{"compound": "Ta_Mo defect in freestanding single-layer 2H-MoS2 at +4% biaxial strain", "method": "rev-vdW-DF2", "remark": "such values missed their lab check", "acceptor ionization energy (0/-) [eV]": 0.44, "trap depth Ec − Et (0/-) [eV]": 0.47, "CTL (0/-1) w.r.t. vacuum [eV]": -5.50}
{"compound": "diamond (carbon)", "system": "pair made of B on a lattice site and Be on a lattice site (B_C–Be_C), charge 0, nearly C3v symmetry, atom: the defect's B, with 3 C and 1 Be as neighbours", "method": "HSE06 at r2SCAN's lattice", "Einstein wavenumber ν̃_E in the stiffest direction with the remaining atoms held fixed [1/cm]": 1052}
{"compound": "a-SiO2 slab with 4.1 surface OH per nm²", "system": "reaction [C2H3O2]* + HfCp(NMe2)3 → NMe2* + [C2H3O2]Hf(C5H5)(NMe2)2 (HfCp(NMe2)3 = (cyclopentadienyl)tris(dimethylamido)hafnium) at a full inhibitor layer of acetic acid (bound by AcOH + OH* → C2H3O2* + H2O; 3.4 per nm²), 10 Pa gas pressure, 1.45 nm² cell", "method": "transition-state theory on optB88-vdW//r2SCAN+rVV10", "remark": "not checked against measurements; an unconfirmed saddle; one patch of a glass that a learned potential made; the separated products may be too high; the slab has a lower form; with estimated vibrations", "log10 of the site-normalized net reaction rate in s⁻¹ at 150 °C, with competing channels neglected": -5.7, "log10 of the site-normalized net reaction rate in s⁻¹ at 250 °C, with competing channels neglected": -5.6, "log10 of the site-normalized net reaction rate in s⁻¹ at 350 °C, with competing channels neglected": -5.5}
{"compound": "freestanding (101)-oriented rutile TiO2 (P42/mnm) film 4 cation layers thick", "system": "pristine surface", "method": "HSE06 on r2SCAN+rVV10 geometries", "remark": "not checked against measurements; the k-mesh can miss a band edge", "E_vac − E_VBM averaged over both surfaces [eV]": 7.75, "average electron affinity (EA) of the top and bottom surfaces [eV]": 4.03, "computed E_gap (counting any surface states) [eV]": 3.7}
{"compound": "the gas-phase reaction MoO(OiPr)4 → MoO(OiPr)3 + OiPr", "method": "PBE0-D3(BJ)", "remark": "not checked against measurements", "bond dissociation enthalpy, ΔH_298 [kJ/mol]": 263.4, "entropy of reaction at 298 K and 1 bar [J/(mol K)]": 219}
{"compound": "removal of one fluorine atom from an isolated BFI molecule to leave BI", "method": "ωB97M-V//ωB97X-D3(BJ)", "remark": "not checked against measurements", "bond dissociation energy D_0 [eV]": 5.61}
{"compound": "the (100) surface of polar orthorhombic (Pca21) HfO2", "system": "polar axis c, with water at a chemical potential of -1.0 eV from a free molecule's energy at 0 K, lowest termination found", "method": "r2SCAN+rVV10", "remark": "not checked against measurements", "water coverage [H2O per nm²]": 7.9}
{"compound": "GaNb4S8", "space_group": "F-43m", "system": "relaxed using the r2SCAN functional", "method": "r2SCAN + Boltzmann transport with a constant mean free path", "remark": "not checked against measurements", "three-axis-averaged transverse orbital Δρ/ρ(0) at Bℓ = 100 T nm (ℓ the mean free path) [%]": 0.83, "three-axis-averaged transverse orbital Δρ/ρ(0) at Bℓ = 1000 T nm (ℓ the mean free path) [%]": 29, "orbital Δρ/ρ (B ∥ I, three-axis average, Bℓ = 100 T nm) [%]": 0.14, "orbital Δρ/ρ (B ∥ I, three-axis average, Bℓ = 1000 T nm) [%]": 2.0}
{"compound": "AlH(N(CH3)3)/Al3Ti(110) (Al-terminated)", "method": "r2SCAN+rVV10//rev-vdW-DF2", "remark": "the same calculation in rev-vdW-DF2 missed its lab check", "ΔE_form (ref. Al(s), CH4(g), NH3(g), H2(g)) [eV]": 1.64}
{"compound": "one Mo atom on free-standing monolayer 1H-MoSe2 with a vacancy of one Mo and three of its Se neighbours (cut from the upper face)", "method": "RPBE on r2SCAN+rVV10 geometries", "remark": "not checked against measurements; a lower path may be missing; leaving the opening costs more", "Eb(top→bottom) through the sheet, referenced to the landing site [eV]": 0.99, "Ea for penetration of the sheet from below, from the landing site [eV]": 1.16}
{"compound": "gaseous Nb(OH)3", "system": "name: trihydroxoniobium", "method": "ωB97M-V//ωB97X-D3(BJ)", "remark": "a ground state's spin is unsure", "energy change of the cation on relaxation from the neutral geometry [eV]": -0.11}
{"compound": "amorphous-phase Si2N2O", "system": "reaction Si-O + HF → Si-F + H-O of one molecule with one Si-O bond, lowest among the bonds of this kind examined", "method": "r2SCAN on r2SCAN+rVV10 geometries", "remark": "the same calculation in r2SCAN+rVV10 missed its lab check on reaction energies; a learned potential made the glass", "energy change on reaction, starting from the free gas and the gas-free glass (negative when favoured) [eV]": -1.19}
{"compound": "V_O in a-In-Ga-Zn-O (In:Ga:Zn = 1:3:6)", "system": "O-Ga1Zn2 sites, averaged", "method": "r2SCAN", "remark": "a learned potential made the glass; not checked against measurements", "ΔE relative to the O-site average, q = +2 [eV]": 0.03}
{"compound": "interstitial C at the metastable form of the coincidence interface of Al3Sc(111) with N-terminated wurtzite AlN(000-1)", "system": "most stable site, one solute atom per 1.16 nm², matched at 4:13 surface cells, rotated by 13.9°, AlN strained by 3.2% and 3.2%", "method": "r2SCAN", "remark": "an idealized interface, with no sites tried inside the AlN; the clean interface may be only metastable", "nearest Al neighbour distance from the C solute [angstrom]": 1.98, "nearest Sc neighbour distance from the C solute [angstrom]": 2.24, "atoms-in-molecules (AIM) charge of the C solute atom [e]": -2.98, "Voronoi volume VV of solute C [Å^3]": 10.6}
{"compound": "amorphous 4:2:3 indium-gallium-zinc oxide", "system": "O atom (bonded to 3 In; 3.09 Å from the defect) at interstitial H (charge -1; as H on metal; nearest metals Zn at 1.6 Å, In at 1.9 Å, In at 2.4 Å, In at 3.1 Å and In at 3.2 Å)", "method": "r2SCAN", "remark": "such values missed their lab check; a learned potential made the glass; usually not the lowest form at this charge; includes a lasting rearrangement of the glass", "nuclear quadrupole coupling constant C_Q of ¹⁷O [MHz]": 3.78, "ηQ": 0.27}
{"compound": "In2O3 with an amorphous structure", "system": "O atom (bonded to 3 In; 3.89 Å from the defect) at interstitial H (charge -1; as a hydroxyl; nearest metals In at 2.6 Å, In at 2.7 Å, In at 2.7 Å, In at 2.8 Å and In at 2.9 Å)", "method": "r2SCAN", "remark": "such values missed their lab check; a learned potential made the glass; it may ionize in a larger cell; metals trap two of the electrons, and in HSE06 such forms are almost never as stable as charge +1", "nuclear quadrupole coupling constant C_Q of ¹⁷O [MHz]": 5.60, "ηQ": 0.61}
{"compound": "clean W(110)", "system": "(cyclopentadienyl)tris(dimethylamido)hafnium adsorbed on a full inhibitor layer of 1,2,4-triazole (bound by triazole → C2H3N3*; 2.7 per nm²), surface cell area 1.48 nm²", "method": "r2SCAN+rVV10", "remark": "not checked against measurements", "adsorption energy of the intact molecule, negative when bound [eV]": -1.21}
{"compound": "SiI3CH2CHCH2(ads) → SiI2CH2CHCH2(ads) + I(ads) on Si-terminated RhSi(011) (MnP type, axes b < a < c)", "method": "harmonic transition-state theory on RPBE//rev-vdW-DF2", "200 °C forward rate constant, log10(k/s⁻¹)": 0.2, "300 °C forward rate constant, log10(k/s⁻¹)": 2.4, "400 °C forward rate constant, log10(k/s⁻¹)": 4.0, "log10(k_rev/s⁻¹) at 300 °C, per site at unit coverages": -6.8, "log10 of the probability of reaction per surface impingement from the gas at 300 °C": -17.9}
{"compound": "interstitial O in amorphous In-Ga-Zn oxide (In:Ga:Zn = 2:1:3)", "system": "at a site where it rests at charge 0 as a peroxide ion, with O bonded to Zn at 1.90 Å, Zn at 2.05 Å, and O bonded to Zn at 2.08 Å, Zn at 2.12 Å, In at 2.14 Å", "method": "HSE06", "remark": "a learned potential made the glass; not checked against measurements, and a related check on crystals missed; a single hole may be bound too weakly; one site in one model", "trap depth Ec − Et (0/-) [eV]": 0.81, "trap depth Ec − Et (-/2-) [eV]": 1.15, "acceptor ionization energy (0/-) [eV]": 1.46, "trap level Et − Ev (-/2-) [eV]": 1.12}
{"compound": "Sc-doped wurtzite AlN with Sc on 4.17% of cation sites", "system": "σ = 0, single SQS configuration, Al46Sc2N48", "method": "r2SCAN", "ε⊥(0) relative to c at fixed strain": 7.99, "c-axis static dielectric constant, strain-clamped": 9.54}
{"compound": "Si2Cl6 adsorbed on Si/Ti-terminated Ti5Si3(0001)", "method": "r2SCAN+rVV10//rev-vdW-DF2", "remark": "the same calculation in rev-vdW-DF2 missed its lab check; run without spin, with rev-vdW-DF2's change with spin added; the program warned about an electronic state; some starts fell apart, so it may be short-lived", "Ead (negative = bound) [eV]": -1.15, "formation energy w.r.t. HCl(g) + SiH4(g) + H2(g) [eV]": -6.07}
{"compound": "clean GaN(10-10)", "system": "reaction In (adatom) + Ga (top layer) → In (top layer) + Ga (adatom) (incorporation of an adatom), 1.32 nm² cell", "method": "r2SCAN+rVV10", "remark": "not checked against measurements; includes a rearrangement of the surface", "energy of incorporation, negative when favorable [eV]": 0.85}
{"compound": "CdLa4Ru", "space_group": "F-43m", "system": "relaxed using the r2SCAN functional", "method": "PBEsol + Boltzmann transport with a constant mean free path", "remark": "the same calculation in r2SCAN missed its lab check", "apparent carrier density 1/(e·abs(⟨RH⟩)) at 295 K [×10²² cm⁻³]": 2.03, "Hall mobility per nanometre of carrier mean free path (T = 295 K) [cm2/V·s]": 0.731}
{"compound": "amorphous HfO2 layer between (001)-oriented TiN electrodes with an additional 5.2 oxygen atoms per square nanometre", "system": "O atom (bonded to 1 Ti at 1.83 Å and 2 Hf at 2.07 to 2.10 Å; 2.8 Å from the defect's centre; 1.8 Å into the amorphous HfO2 from the electrode's outer plane) at interstitial O (1.8 Å into the amorphous HfO2 from the electrode's outer plane) in a stack", "method": "LAK ΔSCF on r2SCAN geometries", "remark": "atoms' shifts narrowly missed their lab check; one small model of the interface; the stack has a lower, rebuilt form; includes a wider rearrangement of the stack; atoms move off their sites; the oxide's binding energies are probably too high", "binding energy of the oxygen 1s core level from the Fermi energy, calibrated using one experimental line [eV]": 529.61}
{"compound": "Al2O3-on-GaN heterostructure with (0001) substrate orientation", "system": "O atom (bonded to 3 Al at 1.74 to 1.87 Å; 3.6 Å from the defect's centre; 2.9 Å into the amorphous Al2O3 from the interface at the Ga face (0001) of GaN) at an O vacancy (charge +2; 2.7 Å into the amorphous Al2O3 from the interface at the Ga face (0001) of GaN) in a stack", "method": "HSE06 ΔSCF", "remark": "atoms' shifts narrowly missed their lab check; one small model of the interface; the glass has partly ordered; includes a wider rearrangement of the stack; atoms move off their sites", "ΔEB(O 1s) referenced to the average line position inside the a-Al2O3 layer without the defect [eV]": 0.57}
{"compound": "a-Al2O3 slab with 7.2 surface OH per nm²", "system": "Mo(C6H6)2 adsorbed on a full inhibitor layer of bis(dimethylamino)dimethylsilane (bound by SiMe2(NMe2)2 + H* → SiC4H12N* + C2H7N; 1.8 per nm²), surface cell area 1.11 nm²", "method": "optB88-vdW//r2SCAN+rVV10", "remark": "not checked against measurements; a structure isn't fully relaxed; one patch of a glass that a learned potential made; the slab has a lower form", "adsorption energy of the intact molecule, negative when bound [eV]": -0.81}
{"compound": "surface obtained by adding 5.1 HF units per nm² to clean Si(100) with p(2×2) dimer buckling", "system": "recoil ejection of F from the surface, momentum imparted along the outward normal to the topmost atom, F, held to the surface by 1 F-Si bond, 1.18 nm² surface cell at 0 K", "method": "HSE06 on r2SCAN geometries", "remark": "the same calculation in r2SCAN missed its lab check on differences between elements' cohesive energies", "unrelaxed binding energy of F (cost of removal as a neutral atom, all atoms fixed) [eV]": 6.09}
{"compound": "intermediate in the aqueous cleavage of the Si-O bond of SiH3-OSiH3 (a cluster model of hydrogen silsesquioxane) by OH⁻", "system": "3 further explicit waters, etchant at 1 mol/L, associative path; at this point: adduct", "method": "B3LYP-D4/C-PCM", "Si(central)–O(leaving) bond length [angstrom]": 1.875}
{"compound": "amorphous gallium zinc oxide with an atomic Ga:Zn ratio of 1:5", "system": "O atom (bonded to 3 Zn; 2.53 Å from the defect) at interstitial H (charge -1; as H on metal; nearest metals Zn at 1.6 Å, Zn at 1.7 Å, Zn at 3.2 Å, Zn at 3.2 Å and Zn at 3.2 Å)", "method": "r2SCAN", "remark": "not checked against measurements; a learned potential made the glass; usually not the lowest form at this charge; without the cell's charged background, about 0.2 eV higher per unit of positive charge; with the core hole its sign may differ", "initial-state O 1s core-level binding energy shift relative to the O average in the defect-free film [eV]": -1.13, "initial-state O 1s core-level binding energy shift relative to the same atom in the defect-free structure [eV]": -0.41}
{"compound": "SiH3OCH3 on the Si-terminated (10-12) surface of NbSi2", "method": "rev-vdW-DF2", "remark": "this method missed its lab check on binding energies; some starts fell apart, so it may be short-lived", "harmonic-oscillator adsorption free energy at 10 Pa, 200 °C [eV]": 0.18, "harmonic-oscillator adsorption free energy at 10 Pa, 300 °C [eV]": 0.47, "harmonic-oscillator adsorption free energy at 10 Pa, 400 °C [eV]": 0.75}
{"compound": "gaseous Ta(NtBu)H2", "system": "name: (tert-butylimido)dihydridotantalum", "method": "binary-encounter-Bethe (BEB) theory on Hartree-Fock orbitals with an ωB97M-V threshold", "remark": "not checked against measurements; Hartree-Fock's electronic state may differ from DFT's", "electron-impact total ionization cross section (TICS) at 50 eV [Å²]": 17.6, "electron-impact total ionization cross section (TICS) at 70 eV [Å²]": 18.5, "electron-impact total ionization cross section (TICS) at 100 eV [Å²]": 17.8, "electron-impact total ionization cross section (TICS) at 200 eV [Å²]": 14.0, "electron-impact total ionization cross section (TICS) at 500 eV [Å²]": 8.18, "electron-impact total ionization cross section (TICS) at 1000 eV [Å²]": 4.95}
{"compound": "amorphous 3:1:2 indium-gallium-zinc oxide", "system": "O atom (bonded to 2 In, 1 Ga and 1 Zn; 2.93 Å from the defect) at an O vacancy holding one H (charge +1; as H on metal; the missing O was bonded to 3 In; nearest metals In at 2.1 Å, In at 2.2 Å, In at 2.6 Å, Zn at 3.3 Å and Zn at 3.5 Å)", "method": "r2SCAN", "remark": "not checked against measurements; a learned potential made the glass; without the cell's charged background, about 0.2 eV higher per unit of positive charge; with the core hole its sign may differ", "initial-state O 1s core-level binding energy shift relative to the O average in the defect-free film [eV]": -0.24, "initial-state O 1s core-level binding energy shift relative to the same atom in the defect-free structure [eV]": -0.05}